DFT results

r²SCAN run on (201) Y4C5 surface (Pbam) finished: workfunction = 2.43 eV
r²SCAN run on (100) Zn3Nb3N surface (Fd-3m) finished: workfunction = 3.37 eV
r²SCAN run on (111) Be5Co3 surface (Cmmm), non-spin-polarized finished: workfunction = 4.86 eV
r²SCAN+rVV10 run on (001) BiLiNa surface (Pmmn) finished: workfunction = 2.77 eV